## β-Si3N4(0001) with 6.0 Cl and 6.0 NH per nm², (cyclopentadienyl)tris(dimethylamido)hafnium adsorbed, 1.50 nm² cell
r2SCAN+rVV10 results
change in surface dipole moment per simulation cell upon adsorption (positive when its positive end faces outward): 0.05 e Å
zero-point energy correction to the adsorption energy: 0.04 eV
harmonic entropy change of adsorption, ΔS_ads(250 °C, 1 bar): -208 J/(mol K)

## pristine (100) surface of TiN, (cyclopentadienyl)tris(dimethylamido)zirconium adsorbed on a full inhibitor layer of aniline (bound by aniline → C6H6N* + ½ H2; 4.5 per nm²), less one molecule per cell,, supercell area 1.78 nm², p_gas = 10 Pa
transition-state theory on rev-vdW-DF2//r2SCAN+rVV10 results
remark: not checked against measurements; with estimated vibrations
log10(θ) at adsorption-desorption equilibrium for the intact molecule, 250 °C, reactions ignored: -9.2

## bare W(110) surface, reaction Hf(MeCp)2Me2 → C14H19Hf* + H* (by C-H scission; Hf(MeCp)2Me2 = dimethylbis(methylcyclopentadienyl)hafnium) at a full inhibitor layer of acetylacetone (enol) (bound by Hacac → C5H7O2* + ½ H2; 2.7 per nm²), supercell area 1.48 nm², p_gas = 10 Pa
transition-state theory on rev-vdW-DF2//r2SCAN+rVV10 results
remark: not checked against measurements; a product has no bond to the surface, and might desorb; with estimated vibrations
log10(k_rev/s⁻¹) at 250 °C: 3.4

## amorphous WO3 with 4.1 OH per nm² (a model of tungsten's native oxide), carrying the product of O-H* + Mo(cht)(CO)3 → O-Mo(CO)3(cht·H)*, reaction Mo(CO)3(cht·H)* + H2 → Mo(CO)2(cht·H)(H2)* + CO, 1.46 nm² cell, gas at 10 Pa
transition-state theory on optB88-vdW//r2SCAN+rVV10 results
remark: not checked against measurements; one patch of a glass that a learned potential made; the precursor's own reaction is doubtful; with estimated vibrations
log10 of net reaction events per site per second at 150 °C, disregarding competing reactions: -11.7
log10 of net reaction events per site per second at 250 °C, disregarding competing reactions: -8.6
log10 of net reaction events per site per second at 350 °C, disregarding competing reactions: -6.5
log10 of net reaction events per site per second at 450 °C, disregarding competing reactions: -5.0

## bare Cu(111), HfCl4 adsorbed on a full inhibitor layer of methanesulfonic acid (bound by MeSO3H → CH3SO3* + ½ H2; 5.4 per nm²), 1.48 nm² cell
transition-state theory on optB88-vdW//r2SCAN+rVV10 results
remark: not checked against measurements; the reference layer relaxed to a lower form; with estimated vibrations
log10 of the molecular desorption rate constant in s⁻¹ at 150 °C: 4.3
log10 of the molecular desorption rate constant in s⁻¹ at 250 °C: 6.7
log10 of the molecular desorption rate constant in s⁻¹ at 350 °C: 8.3

## amorphous Si₂N₂O substrate exposing 1.7 NH₂, 3.4 OH and 3.4 NH sites per square nanometer, reaction N-H* + Ru(EtCp)2 → N-Ru(EtCp)* + EtCpH (Ru(EtCp)2 = bis(ethylcyclopentadienyl)ruthenium) at a full inhibitor layer of (dimethylamino)trimethylsilane (bound by SiMe3(NMe2) + H* → SiC3H9* + C2H7N; 2.5 per nm²), less one molecule per cell,, cell footprint 1.18 nm²
optB88-vdW//r2SCAN+rVV10 results
remark: not checked against measurements; its edge-sharing tetrahedra may be unusually reactive; one patch of a glass that a learned potential made; the slab has a lower form
transition-state level, with the zero of energy at the separated reactants: 1.73 eV
activation barrier relative to the adsorbed state: 2.71 eV
E_TS(inhibited) − E_TS(uninhibited), each at its best site: 0.76 eV
reaction energy with the products still adsorbed, referenced to the separated reactants: 1.32 eV
E(separated products) − E(separated reactants): 2.22 eV

## a-HfO₂ (6.7 OH/nm²), reaction O-H* + LaCp3 → O-La(C5H5)2* + CpH (LaCp3 = tris(cyclopentadienyl)lanthanum), cell footprint 1.19 nm²
r2SCAN+rVV10 results
remark: one patch of a glass that a learned potential made
d(La–O) of the new bond in the product: 2.45 Å

## amorphous MoO3 with 4.1 OH per nm² (a model of molybdenum's native oxide), carrying the product of Ru(dmbd)(CO)3 → Ru(dmbd)(CO)2* + CO, reaction Ru(dmbd)(CO)2* + H2 → RuH(dmbd)(CO)2* + H* (with that H on an atom that held the fragment), cell footprint 1.46 nm²
rev-vdW-DF2//r2SCAN+rVV10 results
remark: not checked against measurements; a structure isn't fully relaxed; its electronic state is in doubt; one patch of a glass that a learned potential made; the precursor's own reaction is doubtful; the reference surface relaxed to a lower form
reaction energy with the products still adsorbed, referenced to the separated reactants: -0.63 eV

## wurtzite CoO(0001) with 5.7 bridging OH per nm² (a model of cobalt's native oxide), reaction [C4H9O3P]H* + MoCl5 → [C4H9O3P]MoCl4* + HCl at a full inhibitor layer of butylphosphonic acid (bound by BuPO3H2 → PC4H10O3* + H*; 2.8 per nm²), 1.40 nm² cell
optB88-vdW//r2SCAN+rVV10 results
remark: not checked against measurements; an unconfirmed saddle; its electronic state is in doubt; this method nearly closes the oxide's gap
transition-state level, with the zero of energy at the separated reactants: -1.38 eV
activation barrier relative to the adsorbed state: 0.62 eV

## a-SiO₂ (4.1 OH/nm²), reaction O-H* + AlH3(NMe3) → O-AlH2(NMe3)* + H2 (AlH3(NMe3) = trihydrido(trimethylamine)aluminium) at a full inhibitor layer of (dimethylamino)trimethylsilane (bound by SiMe3(NMe2) + H* → SiC3H9* + C2H7N; 2.8 per nm²), cell footprint 1.45 nm²
HSE06-D3(BJ)//r2SCAN+rVV10 results
remark: not checked against measurements; one patch of a glass that a learned potential made; the slab has a lower form
transition-state level, with the zero of energy at the separated reactants: 0.78 eV
activation barrier relative to the adsorbed state: 1.26 eV
E_TS(inhibited) − E_TS(uninhibited), each at its best site: 1.55 eV
reaction energy with the products still adsorbed, referenced to the separated reactants: -0.72 eV
E(separated products) − E(separated reactants): -0.62 eV

## bare Ru(0001) surface, reaction Hf(MeCp)2Me2 → Hf(MeCp)Me2* + MeCp* (Hf(MeCp)2Me2 = dimethylbis(methylcyclopentadienyl)hafnium) at a full inhibitor layer of butanethiol (bound by BuSH → C4H9S* + ½ H2; 5.7 per nm²), supercell area 1.57 nm², p_gas = 10 Pa
transition-state theory on optB88-vdW//r2SCAN+rVV10 results
remark: not checked against measurements; a surface atom is drawn up, over an unknown barrier; from a constrained structure, not a true saddle; the final products' energy is unknown; the top may be a constrained point on the way into the layer; with estimated vibrations
log10 of net reaction events per site per second at 150 °C, disregarding competing reactions: -77.4
log10 of net reaction events per site per second at 250 °C, disregarding competing reactions: -63.3
log10 of net reaction events per site per second at 350 °C, disregarding competing reactions: -53.6

## bare C54-TiSi2(001), reaction [C2H5O]* + MoCl5 → Cl* + [C2H5O]MoCl4 at a full inhibitor layer of ethanol (bound by EtOH → C2H5O* + H*; 5.1 per nm²), 1.57 nm² cell
optB88-vdW//r2SCAN+rVV10 results
remark: not checked against measurements; the slab has a lower form
reaction energy with the products still adsorbed, referenced to the separated reactants: -1.56 eV

## a-Al₂O₃ (7.2 OH/nm²), diethylzinc adsorbed on a full inhibitor layer of aniline (bound by aniline + OH* → C6H6N* + H2O; 4.5 per nm²), less one molecule per cell,, cell footprint 1.11 nm²
transition-state theory on r2SCAN+rVV10 results
remark: not checked against measurements; crowded by its periodic images; one patch of a glass that a learned potential made; the slab has a lower form; with estimated vibrations
Arrhenius activation energy of molecular desorption at 250 °C: 0.51 eV
log10(A_des / s⁻¹) for molecular desorption at 250 °C: 17.0
log10 of the molecular desorption rate constant in s⁻¹ at 150 °C: 10.9
log10 of the molecular desorption rate constant in s⁻¹ at 250 °C: 12.1
log10 of the molecular desorption rate constant in s⁻¹ at 350 °C: 12.8

## bare Pt(111) surface, reaction [C6H7N]* + Ru(tmm)(CO)3 → [C6H7N]Ru(tmm)(CO)2* + CO (Ru(tmm)(CO)3 = tricarbonyl(trimethylenemethane)ruthenium) at a full inhibitor layer of aniline (bound by aniline → aniline*; 1.8 per nm²), supercell area 1.67 nm², p_gas = 10 Pa
transition-state theory on r2SCAN+rVV10 results
remark: not checked against measurements; a spectator ligand has slipped on or left its metal; an unconfirmed saddle; with estimated vibrations
Arrhenius activation energy E_a with the adsorbed state as initial state, T = 250 °C: 0.29 eV
log10 of the frequency factor for reaction of the adsorbed molecule in s⁻¹ at 250 °C: 11.8
common logarithm of the forward reaction rate coefficient (per second, from the adsorbed state) at 250 °C: 8.9
log10 of the site-normalized forward reaction rate in s⁻¹ at 250 °C, treating the reaction as irreversible: 1.8

## amorphous Ta2O5 with 4.7 OH per nm², reaction O-H* + MoCp2H2 → O-MoH(C5H5)2* + H2 (MoCp2H2 = bis(cyclopentadienyl)dihydridomolybdenum), 1.27 nm² cell, gas at 10 Pa
transition-state theory on HSE06-D3(BJ)//r2SCAN+rVV10 results
remark: not checked against measurements; a structure isn't fully relaxed; one patch of a glass that a learned potential made; the slab has a lower form
−k_B d ln k_des/d(1/T) of the gaseous product at 250 °C: 0.00 eV
log10 of the first-order rate constant for desorption of the gaseous product in s⁻¹ at 250 °C: 12.6

## bare Mo(110), reaction Ta(NtBu)(NMe2)3 → Ta(NtBu)(NMe2)2* + NMe2* (Ta(NtBu)(NMe2)3 = (tert-butylimido)tris(dimethylamido)tantalum) at a full inhibitor layer of butanethiol (bound by BuSH → C4H9S* + ½ H2; 5.9 per nm²), less one molecule per cell,, 1.54 nm² cell
rev-vdW-DF2//r2SCAN+rVV10 results
remark: not checked against measurements; from a constrained structure, not a true saddle; the inhibitors move aside, over an unknown barrier
transition-state level, with the zero of energy at the separated reactants: 5.64 eV
E_TS(inhibited) − E_TS(uninhibited), each at its best site: 9.04 eV